We ran r2SCAN with HSE06 band edges on a Co_{Ga} center in CdGaON in Pca21 (assuming phase equilibrium with the bulk decomposition products) and found that its midgap formation energy is 1.12 eV. When Ba2Y2O5 (001) in C2/m (a half-occupied layer of O termination above Ba, from the bulk band edges) is calculated with r²SCAN, the valence band maximum below the vacuum level is 2.87 eV. We ran r2SCAN with HSE06 band edges on a P_{Si} center in 10H-SiC in P3m1 (1c site (2/3, 1/3, 0.7)) and found that its (+1/0) charge transition level above the VBM is 2.84 eV and its donor ionization energy (+1/0) is 0.06 eV. In the lab, SiC (6H, P63mc) shows a defect level below the conduction band of 80 meV (for P, donor, shallowest level) and a defect level below the conduction band of 0.135 eV (for P, donor). When a N_{Te} center in BaYCuTe3 in Cmcm (4c position, (x, y, z) = (0, 0.93, 0.25)) is calculated with DD-RSH-CAM, the acceptor ionization energy (0/-1) is 0.02 eV and the (0/-1) charge transition level below the CBM is 1.34 eV. We ran r²SCAN on Cr3RhN (110) in Pm-3m (a half-occupied layer of Cr termination above CrRhN) and found that its local moment on the chromium atoms nearest the surface is 2.80 μ_B. When a Zn_{Sn} center in kesterite-type Cu2ZnSnS4 (under the most favorable growth conditions for the defect) is calculated with r2SCAN with HSE06 band edges, the formation energy E_f of the defect with charge 0 for a Fermi level at the top of the valence band is 2.23 eV, the formation energy E_f of the defect with charge -1 for a Fermi level at the top of the valence band is 2.29 eV and the formation energy E_f of the defect with charge -2 for a Fermi level at the top of the valence band is 2.72 eV. When an Al_{Mg} center in MgCdZn2Se4 in I-42m (under the most favorable growth conditions for the defect) is calculated with r2SCAN+rVV10 with HSE06 band edges, the formation energy E_f of the defect with charge +1 for a Fermi level at the top of the valence band is -1.65 eV and the formation energy E_f of the defect with charge 0 for a Fermi level at the top of the valence band is 0.75 eV. When the (101) surface of BiSeBr in Pnma (ending in Br over Br and Bi) is calculated with r2SCAN+rVV10, the surface energy is 0.23 J/m^2.